| Crystal | Space group | System | Functional | Remark | Defect formation energy [eV] |
|---|---|---|---|---|---|
| AuSb₂F₁₂ | P1̄ | neutral vacant F site (VF) (site 4 of 6), 30-atom supercell, referenced to the pure elements | SevenNet-0 (machine-learned potential) | doubtful: it includes the strain energy of another functional's geometry | 2.22 |
| CaMgIn | I4/mmm | neutral O interstitial defect (Oᵢ), 30-atom supercell, referenced to the pure elements | r²SCAN | - | -4.64 |
| Zn7S6Te | R3m | neutral S vacancy (site 6 of 6), 42-atom cell, from the pure elements | r²SCAN | - | 3.90 |
| YAgS₂ | P3m1 | neutral antisite Y on the Ag sublattice (YAg), 36-atom supercell, referenced to the pure elements | GGA-PBEsol | - | -1.24 |
| CsLiCdO₂ | C2/m | neutral vacant Cd site (VCd), 30-atom supercell, referenced to the pure elements | optB88-vdW | doubtful: it includes the strain energy of another functional's geometry | 3.81 |
| MnFePt₂Ni₄ | Pmm2 | neutral vacant Ni site (VNi) (site 4 of 4), 32-atom supercell, referenced to the pure elements | GGA-PBEsol | - | 1.96 |
| La₄GeAsS₂ | P2/m | neutral vacant La site (VLa) (next to 1 As, 2 Ge and 3 S), 32-atom supercell, referenced to the pure elements | r²SCAN | - | 4.69 |
| W₃MoSe₇Te | Pm | neutral antisite Te on the Se sublattice (TeSe) (site 6 of 7), 24-atom supercell, referenced to the pure elements | SevenNet-l3i5 (machine-learned potential) | doubtful: it includes the strain energy of another functional's geometry | 0.85 |
| Rb₂PdAgF₆ | I4/mmm | neutral Ag interstitial (Agᵢ), 30-atom supercell, referenced to the pure elements | DFT-LDA | doubtful: it includes the strain energy of another functional's geometry | 1.58 |
| AgS₂ | Pa3̄ | neutral vacant Ag site (VAg), 24-atom supercell, S-rich conditions | HSE | doubtful: it includes the strain energy of another functional's geometry | 1.13 |
| TlAlMo₂O₈ | P3̄m1 | neutral Tl interstitial (Tlᵢ), 36-atom supercell, referenced to the pure elements | AM05 | doubtful: it includes the strain energy of another functional's geometry | 2.04 |
| Na3Ba3SbBi2 | P31m | neutral O interstitial, 27-atom cell, from the pure elements | HSE | doubtful: it includes the strain energy of another functional's geometry | -2.12 |